When holes in bertrandite Be4Si2O7(OH)2 is calculated with HSE06 with spin–orbit coupling, the Seebeck coefficient at 300 K (doping 1e+18 per cm³) is 735 μV/K, the Seebeck coefficient at 300 K (doping 1e+19 per cm³) is 536 μV/K, the Seebeck coefficient at 300 K (doping 1e+20 per cm³) is 338 μV/K and the Seebeck coefficient at 300 K (doping 1e+21 per cm³) is 141 μV/K.

When monoclinic AsPO5 (C2/c) is calculated with DFT (r2SCAN), the highest polar longitudinal frequency is 1203 cm-1.

When epsilon-tetramanganese nitride is calculated with DFT (r2SCAN), the mean phonon frequency (Mn) is 190 cm-1 and the mean phonon frequency (N) is 544 cm-1.

When orthorhombic Na2BO2(OH) (Pnma) is calculated with DFT (r2SCAN), the energy above hull is 0.0 meV/atom, the cohesive energy is 4.78 eV/atom and the density is 2.41 g/cm³.

When hexagonal W3Te2Se4 (P-6m2) is calculated with r²SCAN and r²SCAN+rVV10, the electronic permittivity is 12.4, the ionic permittivity is 0.34, the refractive index is 3.52, the birefringence is 1.501, the reflectance below the gap is 0.311 and the electronic polarisability is 38.9 Å³ per formula unit.

We ran DFT (r2SCAN) on BaGaF5 (P212121) and found that its nearest neighbours (Ga–F) is 1.85 Å and its nearest neighbours (Ba–F) is 2.65 Å.

When SrAlSi (P-6m2) is calculated with DFT (r2SCAN), the resistivity rise at 300 K is 0.36 % per K, the resistivity at 77 K is 9.2 μΩ cm, the resistivity of 8nm wire along best of three axes at 300 K is 56 μΩ cm, the current weighted mean free path at 300 K is 4.1 nm, the Drude lifetime at 300 K is 6.1 fs and the electronic thermal conductivity by Wiedemann Franz at 300 K is 15 W/(m K).

When cubic Ti7VN8 (Fm-3m) (for T = 300 K) is calculated with DFT (r2SCAN) (remark: metallic, and in good metals electrons carry most of the heat; the lattice part leaves out scattering by electrons, so may be too high), the lattice thermal conductivity is 53 W/(m K), the isotopically pure lattice thermal conductivity is 61 W/(m K), the lattice thermal conductivity in 100 nm grains is 19 W/(m K), the lattice thermal diffusivity is 16 mm²/s, the isochoric heat capacity is 3.24 MJ/(m³ K) and the heat capacity weighted anharmonic linewidth percent of frequency is 1.2.

We ran PBEsol with spin–orbit coupling on orthorhombic HfTa2C3 (Immm) and found that its resistivity rise at 300 K is 0.43 % per K, its resistivity at 77 K is 2.1 μΩ cm, its resistivity of 8nm wire along best of three axes at 300 K is 21 μΩ cm, its current weighted mean free path at 300 K is 6.1 nm, its Drude lifetime at 300 K is 6.9 fs and its electronic thermal conductivity by Wiedemann Franz at 300 K is 46 W/(m K).

When trigonal Mg2ZnO3 (P-3m1) is calculated with DFT (r2SCAN), the energy above hull is 34 meV/atom, the cohesive energy is 4.73 eV/atom and the density is 4.75 g/cm³.

We ran hybrid DFT (HSE06) on tetragonal Cd2TeS (P-4m2) and found that its electronic permittivity is 6.20, its refractive index is 2.49, its birefringence is 0.013, its reflectance below the gap is 0.182 and its electronic polarisability is 17.9 Å³ per formula unit.

When hexagonal RbNbTe2 (P-6m2) is calculated with DFT (r2SCAN), the band edge's slope at 300 K (valence edge at a fixed lattice) is -0.01 meV/K, the band edge's zero point shift (valence edge at a fixed lattice) is 4 meV and the band edge's shift at 300 K (valence edge at a fixed lattice) is 0.00 meV.

We ran DFT (r2SCAN) on hexagonal Y3Mg3CuZn2 (P-62m) and found that its superconducting temperature at other mu star (0.10) is 1.1 K and its superconducting temperature at other mu star (0.16) is 0.26 K.

We ran DFT (r2SCAN) on trigonal Ca10(PO4)6S (P-3) (for T = 300 K) and found that its median free path (heat carriers) is 4.7 nm, its median speed (heat carriers) is 2.7 km/s and its median lifetime (heat carriers) is 1.4 ps.

When orthorhombic Na3AgO2 (Ibam) is calculated with DFT (r2SCAN), the formation energy is -1.16 eV/atom.

When trigonal CaIr2O6 (P-31m) is calculated with DFT (r2SCAN), the rms displacement along one axis at 0 K (Ca) is 0.048 Å, the rms displacement along one axis at 0 K (Ir) is 0.028 Å and the rms displacement along one axis at 0 K (O) is 0.055 Å.

We ran HSE06 with spin–orbit coupling on electrons as charge carriers in tetragonal AgAlGeSe4 (I-4) and found that its Seebeck coefficient at 900 K (doping 1e+18 per cm³) is -622 μV/K, its Seebeck coefficient at 900 K (doping 1e+19 per cm³) is -425 μV/K, its Seebeck coefficient at 900 K (doping 1e+20 per cm³) is -240 μV/K and its Seebeck coefficient at 900 K (doping 1e+21 per cm³) is -107 μV/K.

When orthorhombic ZrTi3N4 (Cmmm) is calculated with DFT (r2SCAN), the rms displacement along one axis at 298 K (Zr) is 0.051 Å, the rms displacement along one axis at 298 K (Ti) is 0.063 Å and the rms displacement along one axis at 298 K (N) is 0.060 Å.

When tetragonal ZnIn2Te4 (zinc indium telluride) (P-42m) is calculated with r²SCAN+rVV10 and r²SCAN, the hole Frohlich coupling is 0.569, the hole polaron binding is 11 meV, the hole polaron mass is 0.56 m_e and the mean longitudinal polar phonon is 20 meV.

We ran DFT (r2SCAN) on tetragonal YAgTe2O8 (I-4) (for T = 300 K) and found that its lattice thermal conductivity is 2.2 W/(m K), its isotopically pure lattice thermal conductivity is 2.2 W/(m K), its lattice thermal conductivity in 100 nm grains is 1.8 W/(m K), its lattice thermal diffusivity is 0.88 mm²/s, its isochoric heat capacity is 2.46 MJ/(m³ K) and its heat capacity weighted anharmonic linewidth percent of frequency is 2.9.

When monoclinic LiSrCoF6 (P2_1/c) (for T = 300 K) is calculated with r²SCAN+U, the isochoric heat capacity is 2.72 MJ/(m³ K).

When cubic Ba2AuP (Fm-3m) is calculated with r²SCAN+rVV10 and r²SCAN, the electron Frohlich coupling is 0.372, the electron polaron binding is 9.7 meV, the electron polaron mass is 0.18 m_e and the mean longitudinal polar phonon is 26 meV.

We ran DFT (r2SCAN) on Rb2Li14Pb3O14 (Immm) (at 300 K) and found that its frequency below which heat is carried (50%) is 42 cm-1 and its frequency below which heat is carried (90%) is 195 cm-1.

We ran HSE06 with spin–orbit coupling on tetragonal CuCd2InS4 (I-42m) and found that its undoped Seebeck coefficient with scattering by density of states (900 K) is -791 μV/K.